Simulation summary

Crystal  Symmetry  Theory  Remark  Formation energy per atom [eV atom⁻¹]
MgPb2SnS4  No. 12  DFT (PBEsol)  -  -0.73
ZnThN2  No. 59  HSE06 hybrid DFT  -  -0.92
Ti2ZrC  No. 194  r2SCAN+SOC  -  -0.55
Cu5InP  No. 123  HSE06 hybrid DFT  doubtful: it includes the strain energy of another functional's geometry  -0.06
Ti6AlSn  No. 123  DFT-LDA  doubtful: it includes the strain energy of another functional's geometry  -0.28
CaZn2GaSi  I-4m2  DFT (PBEsol)  -  -0.30
YInS2  R-3m  SevenNet-l3i5 (machine-learned potential)  -  -1.39
ordered K1.5Na0.5Se  No. 115  DFT (PBEsol)  -  -1.04
CaCdAsH  No. 186  r2SCAN meta-GGA  -  -0.70
B6P2AsSb3  No. 156  vdW-DF-cx  doubtful: it includes the strain energy of another functional's geometry  0.17
Pd2Tl3  P-3m1  HSE06 hybrid DFT  -  -0.29
Ga2AlBP4  No. 160  rMS-RPBEl  -  -0.29
MgTi2C  No. 166  DFT (PBEsol)  -  -0.53
ordered Na0.5K0.5In0.5Ga0.5F3  No. 216  DFT-LDA  -  -2.75
AgIn5  No. 123  r2SCAN meta-GGA  -  0.01
ordered LuCuSTe0.5Se0.5  No. 8  DFT (PBEsol)  -  -1.18